DFT results

At the r²SCAN+D3(BJ)-ATM level, the barium yttrium lutetium oxide Ba<sub>4</sub>Y<sub>3</sub>LuO<sub>10</sub> (Cm, monoclinic) shows an energy of mixing from Ba2Lu2O5 and Ba2Y2O5 in the Ima2 structure of -1.784 meV/atom.